{"compound": "ZnAuMg6", "space_group": "I4/mmm", "method": "BLYP", "volume per atom [A^3/atom]": 21.3}
{"compound": "AlLa2SrN", "space_group": "P4/mmm", "method": "PBEsol", "bulk elastic modulus [GPa]": 61}